First-principles data

MgB4 (Pnma) by r²SCAN => E<sub>f</sub> -0.17 eV per atom [experimental value: formation enthalpy -105.1 kJ/mol (298 K)]
orthorhombic NiPdSi<sub>2</sub> (Pmc2<sub>1</sub>, #26) by r²SCAN => E<sub>f</sub> -0.48 eV per atom
rhombohedral Ir<sub>3</sub>Te<sub>8</sub> (R-3, #148) by r²SCAN+rVV10 => E<sub>f</sub> -0.30 eV per atom
orthorhombic Tb<sub>4</sub>GeTe<sub>3</sub> (Cmmm, #65) by r²SCAN+rVV10 => E<sub>f</sub> -1.55 eV per atom
LaB6 (Pm-3m) by r²SCAN => E<sub>f</sub> -0.63 eV per atom [experimental value: formation enthalpy -400 kJ/mol (cubic hexaboride)]
monoclinic CuTaO<sub>3</sub> (C2/m, #12) by HSE06 => E<sub>f</sub> -2.20 eV per atom
rhombohedral Ag<sub>6</sub>(PF<sub>6</sub>)F<sub>6</sub> (R-3, #148) by r²SCAN => E<sub>f</sub> -1.71 eV per atom
cubic Li<sub>2</sub>AgAl (F-43m, #216) by r²SCAN => E<sub>f</sub> -0.23 eV per atom
cubic Hf<sub>3</sub>ZrN<sub>3</sub> (I-43m, #217) by r²SCAN => E<sub>f</sub> -1.65 eV per atom
hexagonal Ti<sub>3</sub>C<sub>2</sub>S (P6<sub>3</sub>/mmc, #194) by r²SCAN+rVV10 => E<sub>f</sub> -1.32 eV per atom
monoclinic Sn<sub>5</sub>O<sub>6</sub> (P2<sub>1</sub>/c, #14) by r²SCAN+rVV10 => E<sub>f</sub> -1.56 eV per atom
cubic ordered Sr<sub>0.25</sub>Ca<sub>0.75</sub>O (Pm-3m, #221) by HSE06 => E<sub>f</sub> -2.90 eV per atom